DFT results

PtSi (space group P2₁3, no. 198); WC; lowest ω_opt(Γ) (< 0 if imaginary): 48.43 cm^-1
CdGeCO (space group P3m1, no. 156); DFT (PBEsol); lowest ω_opt(Γ) (< 0 if imaginary): -148.8 cm^-1
NaLaBi (space group I4/mmm, no. 139); MACE-MPA-0 (machine-learned potential); lowest ω_opt(Γ) (< 0 if imaginary): 49.29 cm^-1
TiAl (space group P6̄m2, no. 187), (112̄0) in-plane biaxial strain of +0.8%; r2SCAN meta-GGA; lowest ω_opt(Γ) (< 0 if imaginary): 176.8 cm^-1